DFT results

amorphous SiO2 with 4.1 OH per nm², tetrakis(dimethylamido)hafnium adsorbed on a full inhibitor layer of benzotriazole (bound by benzotriazole + OH* → C6H4N3* + H2O; 2.1 per nm²), 1.45 nm² cell / transition-state theory on optB88-vdW//r2SCAN+rVV10 (remark: not checked against measurements; one patch of a glass that a learned potential made; the slab has a lower form; with estimated vibrations) / Arrhenius E_des for intact molecular desorption at 250 °C 1.12 eV / log10 k_des (k_des in s⁻¹) for desorption of the intact molecule at 150 °C 5.7 / log10 k_des (k_des in s⁻¹) for desorption of the intact molecule at 250 °C 8.3 / log10 k_des (k_des in s⁻¹) for desorption of the intact molecule at 350 °C 10.0
gas-phase oxidative-addition pathway from Rh(CH2CHCH2)(CO)2 + SiH2Cl2 to Rh(CH2CHCH2)(SiH2Cl)Cl(CO)2 / PW6B95-D3(BJ)//ωB97X-D3(BJ) (remark: the same calculation in ωB97M-V missed its lab check on activation energies) / activation enthalpy at 298 K relative to the separated reactants on the singlet surface 66.9 kJ/mol
substitutional Sb at the Al site 4.9 Å below the Al/Sc-terminated Al3Sc(111) surface / RPBE on rescaled rev-vdW-DF2 geometries (remark: the same calculation in rev-vdW-DF2 missed its lab check on pure metals) / substitutional impurity formation energy (μ_Sb set by gaseous SbH3 minus 3/2 H2, μ_Al by bulk solid Al) -0.49 eV
hexagonal carborundum (P63mc), Ti on Si's site at the triple Shockley stacking fault (5,3) on (0001), polytype: 4H, Zhdanov order: towards the Si face, charge: 0, reference: same defect at the cubic site in bulk / PBEsol on rescaled r2SCAN geometries (VASP) (remark: not checked against measurements) / site energy at 0.9 Å from the fault center toward the anion face (cubic stacking) 0.055 eV / segregation energy in a hexagonally stacked layer 1.6 Å from the fault centre towards the cation face 0.081 eV / segregation energy in a cubic-stacked layer 4.1 Å from the fault centre towards the cation face 0.009 eV
dissociative electron attachment to gas-phase GaH2(PH3) yielding GaH(PH3)⁻ + H / B2GP-PLYP-D3(BJ)//ωB97X-D3(BJ) (remark: not checked against measurements) / thermochemical threshold at 0 K 1.77 eV
OH-terminated amorphous HfO2 (6.7 OH nm⁻²), reaction O-H* + MoCl5 → O-MoCl4* + HCl at a full inhibitor layer of butanethiol (bound by BuSH + OH* → C4H9S* + H2O; 3.3 per nm²), less one molecule per cell,, 1.19 nm² supercell, gas pressure 10 Pa / transition-state theory on optB88-vdW//r2SCAN+rVV10 (remark: not checked against measurements; one patch of a glass that a learned potential made; with estimated vibrations) / log10 of the net turnover frequency in s⁻¹ at 250 °C, neglecting competing reactions 4.1 / log10 of the net turnover frequency in s⁻¹ at 400 °C, neglecting competing reactions 4.1 / log10 of the net turnover frequency in s⁻¹ at 550 °C, neglecting competing reactions 4.0
a-Ga-Zn-O (cation ratio Ga:Zn = 2:1), O atom (bonded to 3 Ga; 3.48 Å from the defect) at an O vacancy holding one H (charge +1; as H on metal; the missing O was bonded to 2 Ga and 1 Zn; nearest metals Ga at 1.8 Å, Zn at 2.2 Å, Ga at 2.8 Å, Ga at 3.1 Å and Ga at 3.3 Å) / HSE06 on r2SCAN geometries (remark: such values missed their lab check; a learned potential made the glass) / C_Q(¹⁷O) 5.54 MHz
alpha-aluminum(III) oxide (R-3c), hydrogen–oxygen defect pair (H(i)–O(i)), charge 0, spin 1/2, about C1 symmetry, nucleus: O with 2 Al at 1.80 to 1.89 Å and 1 O at 1.86 Å, part of the defect and with the most spin / r2SCAN on HSE06 geometries (remark: this charge is never the stable one; in a test radical the isotropic part was over 25% off the all-electron value) / ¹⁷O isotropic hyperfine coupling constant -99.9 MHz / ¹⁷O anisotropic hfi parameter (A∥ − a)/2 -101 MHz
bixbyite-structure Y2O3(111) fluorinated to 3.1 F per nm², top Y atom (originally bonded to 3 O and 3 F) carrying 2 CH3 (the surface has 2 F fewer), lateral cell area of 1.94 nm² / r2SCAN+rVV10 (remark: a state may be metastable) / Y Bader charge 2.18 e / total Bader charge on the ligands -1.50 e / outward displacement of the Y atom 0.01 Å / shortest bond distance from the Y atom to the surface 2.18 Å / number of surface bonds retained by the Y atom 4
gas-phase dissociation AlHMeCl → AlHMe + Cl / ωB97M-V//ωB97X-D3(BJ) (remark: not checked against measurements) / BDE at 0 K 5.30 eV
low-density a-InGaZnO4 model with ρ = 4.75 g·cm⁻³, O atom (bonded to 2 In and 1 Ga; 2.85 Å from the defect) at an O vacancy (charge +2; the missing O was bonded to 1 In and 2 Ga; nearest metals In at 2.0 Å, Ga at 2.7 Å, Ga at 3.0 Å, Ga at 3.2 Å and Ga at 3.7 Å) / LAK on r2SCAN geometries (remark: such values missed their lab check; a learned potential made the glass; includes a lasting rearrangement of the glass) / C_Q(¹⁷O) 5.91 MHz
reaction MoO2F2(g) + 3 SiH4(g) → Mo(s) + SiF2(g) + 2 SiH3OH(g) + 2 H2(g) / RPBE//rev-vdW-DF2 (remark: this method missed its lab check, putting depositions too far uphill) / ΔE_elec of reaction -1.17 eV / reaction free energy ΔG(T = 200 °C, p_i = 1 bar for each gas) -1.77 eV / reaction free energy ΔG(T = 300 °C, p_i = 1 bar for each gas) -1.92 eV / reaction free energy ΔG(T = 400 °C, p_i = 1 bar for each gas) -2.08 eV